Computed values

[PBE0@PBE] hexagonal rubidium magnesium fluoride, +2.4% biaxial (0001) strain at constant perpendicular cell length: calculated min. direct gap = 9.686 eV